Simulation summary

According to PBEsol, a neutral Cu self-interstitial in CaCu5-type Cu5La (space group #191) (36-atom supercell) has a mean density of states in a window of roughly ±0.4 eV centred on EF of 0.549 states/eV per atom.